DFT results

Task: estimate the r2SCAN meta-GGA result for Al<sub>2</sub>SiSe (I-42d) (remark: signs depend on the cell's orientation).
Answer: e<sub>14</sub> component of the piezoelectric stress tensor 0.21 C/m² and e<sub>36</sub> component of the piezoelectric stress tensor 0.18 C/m²